Calculated properties

| Compound | Space group | Case | Method | Remark | Result |
|---|---|---|---|---|---|
| Ge(100)-(2×1), with one OH and one H on each dimer, and every OH on the same side of the row | - | band of the Ge-O stretch of OH bonded to Ge and Hf (one mode per cell) at the reacting site after the step O-H* + HfCl4 → O-HfCl3* + HCl, 1.3 nm² cell | r2SCAN+rVV10 | the product may have lower forms | band composition (share of the assigned motion) 76 % |
| rutile tin dioxide | - | Al_Sn–N_O complex, charge -1, spin 1/2, about C2v symmetry, nucleus: Sn with 5 O at 2.07 to 2.09 Å and 1 N at 2.11 Å, 2.11 Å from the atom with the most spin, mean of 2 alike | DD-PBE0 on HSE06 geometries | - | local spin population from Voronoi analysis -0.005 electrons |
| interstitial H near the interface of SiO2 on Si(001) | - | 0.5 Å into the Si from interface 1, bonded to 1 O at charge +1, bonded to 1 Si at charge -1 | HSE06 | one site in one model; its depth differs with its charge; this method missed its lab check; includes rebonding | defect level for the vertical transition from charge 0 to -1, measured from the silicon valence band edge 1.29 eV; ionic relaxation energy in charge state -1 after a vertical transition from charge state 0 0.45 eV; ΔQ (0/-1) 7.0 amu^½ Å |
| monoclinic zirconia | No. 14 | La_Zr–V_O complex, charge 0, spin 1/2, on the O site with 3 Zr at a mean 2.09 Å, about C1 symmetry, nucleus: O with 3 Zr at 2.09 to 2.16 Å and 1 La at 3.13 Å, 4.63 Å from the atom with the most spin | r2SCAN on HSE06 geometries | in a test radical the isotropic part was over 25% off the all-electron value | ¹⁷O Fermi contact term -7.08 MHz; ¹⁷O anisotropic hfi parameter (A∥ − a)/2 -2.24 MHz |
| reaction Al(iPr-amd)(CH3)* → Al(iPr-amd)* + CH3* on Al-terminated Ni2Al3(10-11) | - | iPr-amd: N,N'-diisopropylacetamidinate | r2SCAN+rVV10//rev-vdW-DF2 | the same calculation in rev-vdW-DF2 missed its lab check; a much lower path may exist | activation energy from the adsorbed reactant 1.29 eV |
| F diffusion along the Σ5 (001) twist grain boundary in fcc Ir | - | - | RPBE | the same calculation in r2SCAN missed its lab check | relative energy of substitutional F, referenced to the most stable F state there 0.00 eV; energy of substitutional F paired with an Ir-site vacancy, relative to the lowest-energy F state there 0.23 eV; ΔE(F_i) relative to the most stable F state there 1.10 eV |
| c-boron nitride | - | S_N–V_N complex, charge +1, spin 1/2, about Cs symmetry, nucleus: B with 3 N at 1.54 to 1.66 Å and 1 B at 2.00 Å, 2.71 Å from the atom with the most spin | r2SCAN on HSE06 geometries | a lower, rearranged state exists | nuclear quadrupole coupling constant of ¹¹B 0.80 MHz; local spin population from Voronoi analysis 0.101 electrons |
| V_O near the a-Y₂O₃/a-SiO₂ interface | - | a-SiO₂ side, 4.3 Å from interface 1, site with 2 Si nearest neighbors | HISS | one site in one model; a metastable level in HSE06; the same calculation in HSE06 missed its lab check | ε(+1/0) − E_VBM, a-Y₂O₃ 0.96 eV |
| rutile GeO2 | P42/mnm | Pd on Ge's site | HSE06 | - | dNN(Pd–O) at q = 0 1.94 Å; magnitude of the Pd displacement from its lattice site for defect charge 0 0.00 Å; dNN(Pd–O) at q = -1 1.97 Å; magnitude of the Pd displacement from its lattice site for defect charge -1 0.00 Å |
| GaSe-prototype InS (one layer) over a polar α-In₂Se₃-prototype In₂S₃ monolayer | - | 1×1 InS (GaSe type) cell on 1×1 polar-layer cell, polar layer strained to fit, P pointing away from InS, which is on the polar layer's sixfold side | HSE06 on r2SCAN+rVV10 geometries | not checked against measurements | calculated bandgap energy 1.27 eV |
| amorphous In-Ga-Zn-O (In:Ga:Zn = 2:1:3) | - | O atom (bonded to 2 In and 2 Zn; 3.00 Å from the defect) at interstitial H (charge -1; as H on metal; nearest metals Zn at 1.7 Å, Zn at 1.7 Å, Zn at 2.6 Å, Zn at 2.7 Å and Zn at 3.0 Å) | LAK on r2SCAN geometries | such values missed their lab check; a learned potential made the glass; usually not the lowest form at this charge; includes a lasting rearrangement of the glass | ¹⁷O C_Q 2.13 MHz |
| Al(CH₃)₂Cl* → Al(CH₃)₂* + Cl* on I-precovered, Al-terminated Al₃Ta(110) (5.7 I/nm²) | - | lateral cell area: 1.4 nm² | harmonic transition-state theory on r2SCAN+rVV10//rev-vdW-DF2 | the same calculation in rev-vdW-DF2 missed its lab check on clean surfaces' barriers; the layer rearranges into a higher form than its reference, and a lower one may exist; may be too fast, as any rise to the separated fragments isn't counted | log10(kf/s⁻¹) at 200 °C 4.7; log10(kf/s⁻¹) at 300 °C 6.0; log10(kf/s⁻¹) at 400 °C 6.9 |